Calculated properties

Q: What does rev-vdW-DF2//r²SCAN+rVV10 give for the reaction Sn* + 4 F* + C2H6(g) → Sn vacancy + SnF3(C2H5)(g) + HF(g) at a top Sn atom (originally bonded to 6 F) on (001)-oriented SnF$_4$ surface (1.65 nm² cell) (remark: r2SCAN+rVV10 missed its lab check on which materials etch)?
A: The overall reaction energy per removed atom is 3.47 eV.

Task: estimate the ωB97M-V//r²SCAN+rVV10 result for the reaction Sc* + 3 F* + 2 CO(g) → Sc vacancy + ScF3(CO)2(g) at a top Sc atom (originally bonded to 6 F) on ScF$_3$(100) surface at a six-coordinate site (1.62 nm² cell) (remark: not checked against measurements; includes a rearrangement of the surface; the vacancy's form may be peculiar to r2SCAN+rVV10).
Answer: overall reaction energy per removed atom 3.57 eV

Q: What does rev-vdW-DF2//r²SCAN+rVV10 give for the reaction Al* + 3 F* + 3 HCl(g) → Al vacancy + AlCl3(g) + 3 HF(g) at a top Al atom (originally bonded to 6 F) on alpha-AlF$_3$ (01$\bar{1}$2), 6-fold coordinated site (1.92 nm² cell) (remark: r2SCAN+rVV10 missed its lab check on which materials etch)?
A: The overall reaction energy per removed atom is 5.53 eV.

Task: estimate the r²SCAN+rVV10 result for the reaction Ga* + 3 F* + H(Me2amd)(g) → Ga vacancy + GaF2(Me2amd)(g) + HF(g) (Me2amd = N,N'-dimethylacetamidinate) at a top Ga atom (originally bonded to 5 F) on GaF$_3$ in amorphous form (1.39 nm² cell) (remark: this method missed its lab check on which materials etch; one site of one small amorphous model).
Answer: overall reaction energy per removed atom 2.37 eV

Q: What does RPBE//r²SCAN+rVV10 give for the reaction Sn* + 4 F* + PEt3(g) → Sn vacancy + SnF4(PEt3)(g) at a top Sn atom (originally bonded to 5 O and 1 F) on fluorinated rutile SnO2(110), with 9.3 F per nm² (1.29 nm² cell) (remark: not checked against measurements; sensitive to the slab's thickness)?
A: The overall reaction energy per removed atom is 1.56 eV.

Q: What does RPBE//r²SCAN+rVV10 give for the reaction Hf* + 4 F* + 3 CH3OH(g) → Hf vacancy + HfF(OCH3)3(g) + 3 HF(g) at a top Hf atom (originally bonded to 6 F) on ($\bar{1}$11)-oriented HfF$_4$ surface (1.78 nm² cell) (remark: r2SCAN+rVV10 missed its lab check on which materials etch)?
A: The overall reaction energy per removed atom is 2.64 eV.

Task: estimate the rev-vdW-DF2//r²SCAN+rVV10 result for the reaction Zr* + 4 F* + 2 SiBr4(g) → Zr vacancy + ZrF2Br2(g) + 2 SiFBr3(g) at a top Zr atom (originally bonded to 6 F) on ZrF$_4$ in amorphous form (1.39 nm² cell) (remark: r2SCAN+rVV10 missed its lab check on which materials etch; one site of one small amorphous model).
Answer: overall reaction energy per removed atom 1.88 eV

Task: estimate the ωB97M-V//r²SCAN+rVV10 result for the etch reaction 1/2 Cr2O3(s) + 3 CH3COOH(g) → Cr(CH3COO)3(g) + 1.5 H2O(g) of Cr$_2$O$_3$(s) (R-3c) (remark: only r2SCAN+rVV10 has a lab check's verdict; the last uptake includes an O atom's return to its site).
Answer: overall reaction energy per removed atom 0.59 eV

Task: estimate the ωB97M-V//r²SCAN+rVV10 result for the reaction Zn* + 2 F* + Al(CH3)3(g) → Zn vacancy + ZnF(CH3)(g) + AlF(CH3)2(g) at a top Zn atom (originally bonded to 5 F) on (101)-oriented ZnF$_2$ surface (1.32 nm² cell) (remark: r2SCAN+rVV10 missed its lab check on which materials etch).
Answer: overall reaction energy per removed atom 2.08 eV

Task: estimate the rev-vdW-DF2//r²SCAN+rVV10 result for the reaction Zr* + 4 F* + 4 HBr(g) → Zr vacancy + ZrBr4(g) + 4 HF(g) at a top Zr atom (originally bonded to 6 F; already out on the surface, 6.4 Å from its lattice site) on fluorinated ($\bar{1}$11) surface of monoclinic ZrO$_2$ with 18.0 F atoms per nm² (in a rebuilt form of the surface, 1.33 nm² cell) (remark: r2SCAN+rVV10 missed its lab check on which materials etch; the surface has many rebuilt forms, and lower ones may exist; the surface is metastable, as it has a lower form).
Answer: overall reaction energy per removed atom 2.86 eV

Task: estimate the ωB97M-V//r²SCAN+rVV10 result for the reaction Ba* + 2 F* + CO(g) → Ba vacancy + BaF2(CO)(g) at a top Ba atom (originally bonded to 7 F) on (111)-oriented BaF$_2$ surface (1.48 nm² cell) (remark: not checked against measurements).
Answer: overall reaction energy per removed atom 5.97 eV

Task: estimate the ωB97M-V//r²SCAN+rVV10 result for the reaction Al* + 3 HCl(g) + THF(g) → Al vacancy holding 3 H + AlCl3(THF)(g) at a top Al atom (originally bonded to 3 O) on pristine α-Al$_2$O$_3$(0001) (1.37 nm² cell) (remark: not checked against measurements).
Answer: overall reaction energy per removed atom -2.90 eV

Task: estimate the RPBE//r²SCAN+rVV10 result for the etch reaction LaCl3(s) + PF3(g) → LaCl3(PF3)(g) of LaCl$_3$(s) (P63/m) (remark: only r2SCAN+rVV10 has a lab check's verdict).
Answer: overall reaction energy per removed atom 1.40 eV

Task: estimate the r²SCAN+rVV10 result for the etch reaction CaF2(s) + 2 HI(g) → CaI2(g) + 2 HF(g) of CaF$_2$(s) (Fm-3m).
Answer: overall reaction energy per removed atom 4.02 eV

Q: What does r²SCAN+rVV10 give for the etch reaction CrF3(s) + 3 Hhfac(g) → Cr(hfac)3(g) + 3 HF(g) of CrF$_3$(s) (R-3c)?
A: The overall reaction energy per removed atom is 0.91 eV.

Task: estimate the ωB97M-V//r²SCAN+rVV10 result for the reaction Cd* + 2 F* + SiBr4(g) → Cd vacancy + CdFBr(g) + SiFBr3(g) at a top Cd atom (originally bonded to 7 F) on (111)-oriented CdF$_2$ surface (1.50 nm² cell) (remark: r2SCAN+rVV10 missed its lab check on which materials etch).
Answer: overall reaction energy per removed atom 3.05 eV